Calculations on PdBa [Cmcm] with GGA-PBEsol yield a formation energy per atom of -0.5 eV/atom.
Calculations on GeSi$_{3}$O$_{8}$ [P$\bar{4}$] with r²SCAN yield an elastic shear modulus of 23 GPa and a Young's modulus (Y) of 51 GPa.
With r²SCAN, we obtain for the (001) surface of Al$_{2}$CrC$_{2}$ [C2] an E$_{surf}$ of 1.6 J/m².
Calculations on Ag$_{3}$Sr$_{4}$As$_{4}$ [P6$_{3}$/mmc] with r²SCAN yield a net magnetic moment μ of 0.0 Bohr magnetons per atom.
Calculations on TiNa$_{2}$TeO$_{6}$ [R3] with DD-r²SCANH with spin-orbit coupling yield a computed band gap of 5.8 eV.
In the lab, AlScO3 (GdFeO3-type perovskite, Pnma) shows a bulk modulus of 218 GPa (isothermal, from high-pressure compression). With DFT-LDA, we obtain for AlScO$_{3}$ [R$\bar{3}$] a compression modulus of 223 GPa.
With r²SCAN, we obtain for the (0001) surface of Ni3Ga3Ge [R-3m] (no spin) an E$_{surf}$ of 0.5 J/m².
Measurements on Mo3Ni2Li2O12 (Pnma) find a density of 4.36 g/cm³ (single crystal). With r²SCAN+U, we obtain for Mo$_{3}$Ni$_{2}$Li$_{2}$O$_{12}$ [Pnma] a theoretical density of 4.42 g/cm³ and an energy above the convex hull of competing phases of -6 meV atom⁻¹.
Calculations on Sn$_{3}$Nb$_{3}$Ti$_{9}$C$_{8}$As$_{3}$ [Pm] with GGA-PBEsol yield a theoretical density of 6.43 g/cm³, an energy above the convex hull of competing phases of 52 meV atom⁻¹ and a density of states at the Fermi energy of 0.45 per eV per atom.
Calculations on Ge$_{7}$SiO$_{16}$ [P2] with r²SCAN yield a theoretical density of 3.75 g/cm³, an energy above the convex hull of competing phases of 69 meV atom⁻¹ and an E$_{coh}$ of 5.12 eV/atom.
With HSE, we obtain for TmI$_{3}$ [Cmcm] (remark: 4f levels left out) a computed band gap of 2.8 eV.
With RPBE, we obtain for the (11$\bar{2}$1) surface of SnAlPd$_{6}$Si [P$\bar{6}$] (remark: on the PdSi side of (11−21), nearest to Pd and Si) an E$_{a}$(CO$_{2}$(g) dissociative adsorption, RPBE) of 0.93 eV, a RPBE transition-state energy for CO$_{2}$ dissociation of 0.92 eV and a dissociative chemisorption energy of CO$_{2}$ with fragments on neighbouring sites at the RPBE level of 0.15 eV.